P₂Se₃, two-dimensional structure, -1% in-plane uniaxial strain perpendicular to the shortest lattice vector by PBEsol => electron affinity 3.67 eV
GeSb2Te4, sheet, +0.5% uniaxial strain in its plane, at right angles to a shortest lattice vector by PBEsol (remark: doubtful) => electron affinity 4.21 eV
GeS₂, two-dimensional structure, εyy = +3%, other strain components zero, y in-plane and ⊥ shortest lattice vector by PBEsol => electron affinity 4.50 eV
Zn2NBr, sheet by PW91 (remark: doubtful) => electron affinity 3.64 eV
SnTiF₈, two-dimensional structure by PBE => electron affinity 6.70 eV
In₂SeS, two-dimensional structure, in-plane εxx = εyy = +1.5% by PBE (remark: doubtful) => electron affinity 4.94 eV
ZrHfTe₂Se₂, two-dimensional structure by HSE06 (remark: doubtful: the step to a band edge, which was taken from another method's bands, may not hold here) => electron affinity 4.74 eV
Bi₂PbSe₄, two-dimensional structure, +1% in-plane uniaxial strain perpendicular to the shortest lattice vector by PBE => electron affinity 5.09 eV
SnS, two-dimensional structure, keeping the SnSe lattice by LDA => electron affinity 3.76 eV
GeSe, sheet by HSE06+D3(BJ) (remark: doubtful) => electron affinity 3.58 eV
SnSc2Se4, sheet by PBE (remark: doubtful) => electron affinity 4.94 eV
WTeSe, two-dimensional structure, keeping the WTeS lattice by HSE06 => electron affinity 3.26 eV
Sn₃S₅Se, two-dimensional structure by HSE06 (remark: doubtful) => electron affinity 4.96 eV
BN, two-dimensional structure by PBEsol => electron affinity 1.25 eV
MoWSe₄, two-dimensional structure by LDA => electron affinity 3.91 eV
ZrS₂, two-dimensional structure, in-plane εxx = εyy = +1.5% by HSEsol => electron affinity 4.99 eV
BiSb₅Te₉, two-dimensional structure by HSE06@PBE => electron affinity 4.20 eV
InI, two-dimensional structure by PBEsol => electron affinity 2.80 eV
SnGeSb₄Te₈, two-dimensional structure, +1% uniaxial strain along the shortest lattice vector by HSE03 => electron affinity 4.31 eV
TiHf₂S₅Se, two-dimensional structure by PBEsol => electron affinity 5.56 eV
GeS, two-dimensional structure, in-plane εxx = εyy = +0.5% by PBE (remark: doubtful: it relaxed to a cell whose proportions differ from the given one's by over 8%) => electron affinity 3.32 eV
BiSbSe₂Te, two-dimensional structure by PBEsol => electron affinity 4.77 eV
Bi₂S₃, two-dimensional structure, εxx = +6%, other strain components zero, x ∥ shortest lattice vector by HSE06@PBE => electron affinity 5.59 eV
HfSSe, two-dimensional structure, εxx = +1.6%, other strain components zero, x ∥ shortest lattice vector by PBE => electron affinity 4.98 eV